Simulation summary

Compound, Space group, Method, Result
cobalt hexafluoroarsenate, P1̄, r2SCAN+U+rVV10, nearest neighbours (As–F) 1.68 Å; nearest neighbours (Co–F) 2.04 Å
In₄PtY, Cmcm, r2SCAN, nearest neighbours (Pt–In) 2.72 Å; nearest neighbours (In–In) 2.99 Å; nearest neighbours (Y–In) 3.14 Å